DFT results

trigonal Al2PAs (P3m1), under 1 GPa by PBE+D3(BJ) -> calculated direct gap E_g,dir 1.818 eV